When tetragonal NaK2Br3 in I4/mmm (fixed NaK2Cl3 cell) is calculated with TM, the calculated smallest direct gap is 4.795 eV.
We ran MACE-MPA-0 (machine-learned potential) on trigonal BaLaCu2Sn2 in P-3m1 and found that its lowest optical phonon at the zone centre (negative if imaginary) is 60.51 cm⁻¹.